r2SCAN+rVV10 predicts that cubic CsRuBr6 (cesium ruthenium bromide) [F-43m] has a distance to the next valence band of its spin of 0.00 eV.